Simulation summary

DFT-PBEsol gives SrIn4Bi2 (space group #12) a formation enthalpy of -0.2 eV per atom.